DFT results

r2SCAN gives Co2ZrGe [Fm-3m] a states at the Fermi level of 0.18 per eV per atom.
r2SCAN gives MgZr3C [Cmcm] a volume of 19.4 Å³/atom.